Formula, System, Theory, Remark, "Core-level C 1s binding-energy shift (relative to C bonded to H, O and 2 C in gaseous VO(OiPr)3) [eV]"
α-cristobalite SiO2(101) with 4.9 single silanols per nm², "C atom (in C6H13O3V; bonded to H, O and 2 C) of the adsorbed product of the step O-VO(OiPr)2* + H → O-VO(OiPr)(OCMe2)* + H2 (earlier: VO(OiPr)3 binds at O-H and loses OiPr as iPrOH), coverage 0.61 per nm²", PBEsol ΔSCF on r2SCAN+rVV10 geometries, not checked against measurements; the product may have lower forms, -0.45